First-principles data

SrPtGe3 [I4mm, tetragonal] was studied in r2SCAN, where its formation energy from the elements equals -0.66 eV/atom.

Within r2SCAN+rVV10, Pd2Au3In3 [P4/mmm, tetragonal] is found to have a formation energy from the elements of -0.33 eV/atom.

Within r2SCAN, phi-Mn3Al10 is found to have a formation energy from the elements of -0.21 eV/atom.

Ca2W3O8 [Cm] was studied in r2SCAN+U, where its formation energy from the elements equals -2.43 eV/atom.

Pu2Tl3 [I4/mmm, tetragonal] was studied in r2SCAN, where its formation energy from the elements equals -0.21 eV/atom.

Within r2SCAN+rVV10, Ca2Zn3Ga5 [P-4m2, tetragonal] is found to have a formation energy from the elements of -0.43 eV/atom.

Within r2SCAN, Lu4Hf3O12 [P-1, triclinic] is found to have a formation energy from the elements of -3.85 eV/atom.

Within r2SCAN, CaSiP2 [I-42d, tetragonal] is found to have a formation energy from the elements of -0.79 eV/atom.

clinopyroxene CaZnGe2O6 [C2/c, monoclinic] was studied in r2SCAN, where its formation energy from the elements equals -2.15 eV/atom.

Within HSE06, Cs2Mg2W3O12 [P213, cubic] is found to have a formation energy from the elements of -2.38 eV/atom.

Cd31ReO16Te16 [C2] was studied in r2SCAN, where its formation energy from the elements equals -0.74 eV/atom.

In experiments on Ca3V2O8 (R3c), the formation enthalpy is -3777.9 kJ/mol (298 K). Ca3V2O8 (calcium orthovanadate) [C2/c, monoclinic] was studied in r2SCAN, where its formation energy from the elements equals -3.09 eV/atom.

Within HSE06, LuCrO3 (lutetium chromite) [Pnma, orthorhombic] is found to have a formation energy from the elements of -3.04 eV/atom.

Within r2SCAN, CsHf2(PO4)3 [R-3c, rhombohedral] is found to have a formation energy from the elements of -3.00 eV/atom.

Experimentally, CaO (Fm-3m) has a formation enthalpy of -635.5 kJ/mol (298.15 K). CaO (quicklime) was studied in r2SCAN, where its formation energy from the elements equals -3.23 eV/atom.

TbAgTe2 [P-421m, tetragonal] was studied in r2SCAN, where its formation energy from the elements equals -1.10 eV/atom.

Within r2SCAN+U, Mg7FeVMo15O56 [P1, triclinic] is found to have a formation energy from the elements of -2.17 eV/atom.

CrTi7F24 [P-1, triclinic] was studied in r2SCAN+U, where its formation energy from the elements equals -3.60 eV/atom.

Within r2SCAN, LiHf3As4 [Pm-3m, cubic] is found to have a formation energy from the elements of -1.01 eV/atom.

Within r2SCAN+rVV10, Hf3Zn3O [Fd-3m] is found to have a formation energy from the elements of -0.99 eV/atom.

Within r2SCAN+rVV10, Lu2MgTe4 [Fd-3m, cubic] is found to have a formation energy from the elements of -1.40 eV/atom.

Within r2SCAN, MnNi4Zn3 [R-3m, rhombohedral] is found to have a formation energy from the elements of -0.25 eV/atom.

RbNdS2 [R-3m, rhombohedral] was studied in r2SCANh, where its formation energy from the elements equals -2.17 eV/atom.

Within r2SCAN, KHS2O7 [P21/c] is found to have a formation energy from the elements of -1.51 eV/atom.